DFT results

Sc3IrGa2Al3 (space group P-62m), (10-10) surface, 23.0 Å film | r2SCAN meta-GGA | electronic density of states near the Fermi level (within about 0.2 eV): 0.430 states/eV per atom